[r²SCAN] HfCo2NiSi4 in Pm: mean atomic volume = 12.8 Å^3/atom
[rigid-ion Morse (force field)] Ba2SrTi3O9 in #164: mean atomic volume = 12.6 Å^3/atom
[r²SCAN] Lu2GaP3 in #187: mean atomic volume = 20.1 Å^3/atom
[rev-vdW-DF2] SnCuO2 in P4mm: mean atomic volume = 16.1 Å^3/atom